Calculated properties

crystal, symmetry, method, result
TlAlS₂, "C2/c, No. 15", r2SCAN+rVV10, conduction-band effective mass 0.44 mₑ
ordered AgIn₀.₅Ga₁.₅, "R-3m, No. 166", r²SCAN, formation energy per atom 0.1 eV per atom
CsHgPuTe₃, "P2₁/m, No. 11", r2SCAN+rVV10, electric field gradient Vzz at Cs -2.78 ×10²¹ V/m²; Cs-site field-gradient asymmetry parameter 0.57; magnitude of CQ(Cs) 0.230 MHz; highest pure quadrupole resonance frequency of cesium 0.048 MHz
Ni₃Mn(PO₄)₄, "Pm, No. 6", r2SCAN+U, ⟨q_Bader⟩(Ni) 1.52 e; ⟨q_Bader⟩(Mn) 2.07 e; ⟨q_Bader⟩(P) 3.86 e; ⟨q_Bader⟩(O) -1.38 e
K₂Pt(SH)₆, "P-3, No. 147", r2SCAN + spin-orbit coupling, r²SCAN energy gap with spin-orbit interaction 2.23 eV
Nb₅Ru₆Al, "Immm, No. 71", r²SCAN, Nb 4d contribution to N(EF) in states per eV per Nb atom 0.92; Ru 4d contribution to N(EF) in states per eV per Ru atom 0.61; Al 3p contribution to N(EF) in states per eV per Al atom 0.17
germanium triphosphide, "Pmm2, No. 25", r²SCAN, ε2^inter(0.5 eV) 40; ε2^inter(0.75 eV) 16; ε2^inter(1 eV) 8.4; ε2^inter(1.25 eV) 11; ε2^inter(1.5 eV) 16; ε2^inter(2 eV) 25
Na₂Tm₂US₆, "C2/m, No. 12", r²SCAN, formation energy per atom -2.0 eV per atom
LaAu₂ZnSi, "I-4m2, No. 119", r²SCAN, magnitude of CQ(Zn) 4.45 MHz; highest pure quadrupole resonance frequency of zinc 1.34 MHz; electric field gradient Vzz at Si -1.72 ×10²¹ V/m²; Si-site field-gradient asymmetry parameter 0.00
Hf₂ZrSi, "Cmcm, No. 63", r²SCAN, density of states at the Fermi energy including spin-orbit interaction 0.72 per eV per atom; cohesive energy including spin-orbit coupling 6.11 eV per atom
FePd₂Au, "P4/mmm, No. 123", r²SCAN, maximum sphere-projected spin moment 3.57 Bohr magnetons
La₄ScTe₅, "I4/mmm, No. 139", r2SCAN+rVV10, volume-normalized absorption cross section of a small nanosphere in water (400–700 nm) 16 μm²/μm³; volume-normalized absorption cross section of a small nanosphere in water (700–1350 nm) 23 μm²/μm³